## MnAl (P4/mmm)
DFT (LDA) results
density of states N(E) averaged over approximately EF ± 0.2 eV: 0.644 states/eV per atom
mean carrier speed at the Fermi energy: 4.243 10⁵ m/s
spin polarization P close to the Fermi level: -38.07 %
maximum spin magnetic moment on a single atom: 2.020 μ_B
expt.: MnAl (τ, P4/mmm): ordered moment 1.94 μB (for Mn)

## rhombohedral PbCd4Te5 (No. 166), at 4.5 GPa
DFT-r2SCAN results
remark: doubtful
density of states N(E) averaged over approximately EF ± 0.2 eV: 0.200 states/eV per atom

## LaCuPb (P63mc)
OFR2 results
density of states N(E) averaged over approximately EF ± 0.2 eV: 0.184 states/eV per atom

## tetragonal AlPt2Mg (No. 123)
rSCAN results
density of states N(E) averaged over approximately EF ± 0.2 eV: 0.277 states/eV per atom
mean carrier speed at the Fermi energy: 7.522 10⁵ m/s

## tetragonal SnCuNi2 (No. 123)
revTPSS results
density of states N(E) averaged over approximately EF ± 0.2 eV: 0.544 states/eV per atom
mean carrier speed at the Fermi energy: 4.657 10⁵ m/s

## cubic CrCsO2 (No. 227)
DFT (LDA) results
density of states N(E) averaged over approximately EF ± 0.2 eV: 0.490 states/eV per atom
spin polarization P close to the Fermi level: 92.78 %
maximum spin magnetic moment on a single atom: 2.706 μ_B

## orthorhombic Mo3W2Ta3 (No. 71), +2.4% uniaxial strain along [010], other dimensions held
DFT-PBEsol results
density of states N(E) averaged over approximately EF ± 0.2 eV: 0.474 states/eV per atom
E_strain: 11.32 meV per atom
uniaxial stress σ (positive in tension): 9.239 GPa

## rhombohedral NiMo2W (No. 166), on the lattice of NbMo2Ni
DFT-PBEsol results
density of states N(E) averaged over approximately EF ± 0.2 eV: 0.947 states/eV per atom
mean carrier speed at the Fermi energy: 4.220 10⁵ m/s